First-principles data

Rb<sub>2</sub>AuF (R-3m) by TPSS => electron effective mass 0.48 m_e
ScHf<sub>4</sub>Ti (Amm2), +2.4% equibiaxial strain in (100), other strain components zero by hybrid DFT (HSE06) => density of states within about 0.2 eV of the Fermi energy 0.527 states/eV per atom, energy relative to the unstrained structure 19.16 meV per atom, ⟨σ<sub>∥</sub>⟩ (tension positive) 5.461 GPa
Lu<sub>3</sub>TeS<sub>2</sub> (P-3m1) by DFT (r2SCAN) => density of states within about 0.2 eV of the Fermi energy 0.481 states/eV per atom, Drude plasma energy ħω_p averaged over directions 4.199 eV, ω<sub>p</sub> (basal plane) 4.498 eV, intraband plasma frequency ω<sub>p</sub> (E ∥ c) 3.525 eV, mean ρ<sub>0</sub> × λ over crystal directions 16.44 10⁻¹⁶ Ω m², ab-plane ρ × λ 15.02 10⁻¹⁶ Ω m²
TiTa<sub>2</sub>W<sub>5</sub> (I4/mmm) by DFT-PBEsol (remark: without LO-TO splitting) => highest-frequency Γ mode without LO–TO splitting 289 cm⁻¹
ordered Cs<sub>0.5</sub>Rb<sub>0.5</sub>HgBi (P4mm) by HISS+SOC => volume 39.5 Å³ per atom
ordered RuOI<sub>0.5</sub>Br<sub>1.5</sub> (P1) by rVV10 (remark: doubtful: it relaxed to a cell whose proportions differ from the given one's by over 8%) => volume 22.1 Å³ per atom
SnSi5C4Ge2 (P3m1) by DFT-PBEsol => computed band gap E<sub>g</sub> 0.00 eV
AlB2-type vanadium diboride (P6/mmm) by hybrid DFT (HSE06) => density of states within about 0.2 eV of the Fermi energy 0.302 states/eV per atom, mean Fermi velocity ⟨v<sub>F</sub>⟩ 6.214 10⁵ m/s
RbNaMgSe<sub>2</sub> (I-4m2) by RS-DDH => computed smallest valence-to-conduction band gap at the same k-point 3.645 eV
Zn<sub>2</sub>CoNi (C2/m) by DFT (r2SCAN) => ⟨d⟩ from the Zn site to its 12 NNs 2.564 Å
thallium(I) orthoborate (P6<sub>3</sub>/m) by HISS => computed band gap E<sub>g</sub> 2.39 eV
VMoN (P31m), with the lattice vectors of TiMoN by HISS => density of states within about 0.2 eV of the Fermi energy 0.490 states/eV per atom
HfIrCu (Cmcm) by r2SCAN+D3(BJ)-ATM => density of states within about 0.2 eV of the Fermi energy 0.558 states/eV per atom
AgSn2Sb (R3m) by PET-OMAD-S (machine-learned potential) => volume 25.9 Å³ per atom
ScInZnSe3 (Cmcm), +2% biaxial strain in the (010) plane, other dimensions held by hybrid DFT (HSE06) => computed band gap E<sub>g</sub> 1.91 eV
ordered In<sub>0.25</sub>Al<sub>0.75</sub>As<sub>0.25</sub>P<sub>0.75</sub> (Amm2) by DFT (r2SCAN) => E<sub>form</sub> -0.60 eV atom⁻¹
TiSTe (R-3m) by r2SCAN+D3(BJ) => volume 23.5 Å³ per atom
TlAsF6 (R-3), -3% biaxial strain in the (11-20) plane by revTPSS => computed band gap E<sub>g</sub> 4.83 eV
CdZn<sub>6</sub>S<sub>7</sub> (R3m) by hybrid DFT (HSE06) => lowest Γ-point phonon frequency excluding acoustic modes (imaginary reported as negative) 32.93 cm⁻¹
La<sub>4</sub>Mg<sub>3</sub>Ga (R-3m), +3% axial strain in the [1-100] direction by DFT (r2SCAN) => volume 30.5 Å³ per atom
ordered Ga<sub>0.8</sub>Al<sub>0.2</sub>As<sub>0.6</sub>Sb<sub>0.4</sub> (R3m), +2.4% equibiaxial strain in (10-10), other strain components zero by DFT (r2SCAN) (remark: without LO-TO splitting) => highest-frequency Γ mode without LO–TO splitting 344 cm⁻¹
WCu5 (R32) by vdW-DF-cx => computed band gap E<sub>g</sub> 0.00 eV
HfCrAg (P4/nmm) by DFT (r2SCAN) => E<sub>form</sub> 0.12 eV atom⁻¹
Hf<sub>2</sub>MoC<sub>3</sub> (C2/m) by HISS => volume 11.5 Å³ per atom
RuSi2Al6 (P-62m) by DFT-PBEsol (remark: without LO-TO splitting) => highest-frequency Γ mode without LO–TO splitting 359 cm⁻¹
CaLaRuCu (Amm2) by hybrid DFT (HSE06) => volume 23.5 Å³ per atom
MgZn5S4Se2 (P3m1), -2% biaxial strain in the (0001) plane by MACE-MPA-0 (machine-learned potential) => energy relative to the unstrained structure 7.021 meV per atom, ⟨σ<sub>∥</sub>⟩ (tension positive) -2.641 GPa
Y<sub>2</sub>AlN<sub>3</sub> (P-3m1), with the lattice vectors of Sc<sub>2</sub>AlN<sub>3</sub> by DFT-PBEsol => elastic tensor component C<sub>33</sub> 593.8 GPa, elastic tensor component C<sub>44</sub> 231.8 GPa, Hill-averaged Poisson ratio 0.292, v<sub>L</sub> (polycrystal) 9.572 km s⁻¹, polycrystalline shear wave velocity 5.190 km s⁻¹, elastic Debye temperature θ<sub>D</sub> 794.1 K
Ti<sub>3</sub>Zn<sub>2</sub>Ga (P-3m1) by BEEF-vdW => density of states within about 0.2 eV of the Fermi energy 0.937 states/eV per atom
cubic AsBr3Sr3 (Pm-3m) by DFT (r2SCAN) => a 6.257 Å, ρ<sub>calc</sub> 3.915 g cm⁻³, average nearest-neighbor distance 3.128 Å
Mg3Ti4Al (P4/mmm) by PBEsol+DMFT => largest long-lived d-shell local moment in the paramagnetic state 0.416 μ_B, maximum short-time (τ = 0) d-shell moment 1.838 μ_B, mass enhancement m*/m 1.391
MgGa2O4 (Cmcm) by hybrid DFT (HSE06) => computed band gap E<sub>g</sub> 4.68 eV